Simulation summary

compound  space group  system  theory  remark  core-level Ta 4f binding-energy shift (relative to Ta on Hf's site at charge +1) [eV]  initial-state part of the Ta 4f shift (relative to Ta on Hf's site at charge +1) [eV]  final-state (screening) part of the Ta 4f shift (relative to Ta on Hf's site at charge +1) [eV]
monoclinic HfO2  P21/c  C on O's site next to Ta on Hf's site, charge +3, on the O site with 3 Hf at 2.04 to 2.14 Å, atom: Ta with 6 O at 1.96 to 2.29 Å and 1 C at 2.03 Å, part of the defect  r2SCAN ΔSCF  such values missed their lab check, which had only other elements; the frozen core may make Ta's shifts 10 to 20% too large  -0.36  -0.33  -0.03